Formula, Symmetry, measured, Functional, Remark, Formation energy [eV/atom]
ScPd2Al3, "P6/mmm, hexagonal", -, PET-OMat-S (machine-learned potential), -, -0.76
stibnite Sb2S3, Pnma, formation enthalpy = -0.312 eV/atom (298 K), r2SCAN+D3(BJ), -, -0.39
Y3AsS2, "P-3m1, trigonal", -, PET-OMat-S (machine-learned potential), -, -1.89
Na4SrAs2, "R-3m, rhombohedral", -, GGA-PBEsol, -, -0.57
Ag3Cd, "Pm-3m, cubic", -, HSE, -, -0.06
TiCu2Ga, "P6_3/mmc, hexagonal", -, SevenNet-l3i5 (machine-learned potential), -, -0.24
InSb2AlP3As, "Amm2, orthorhombic", -, HSE, doubtful: it includes the strain energy of another functional's geometry, 0.12
Rb2Pb2S3, "C2/m, monoclinic", -, BEEF-vdW, -, -0.83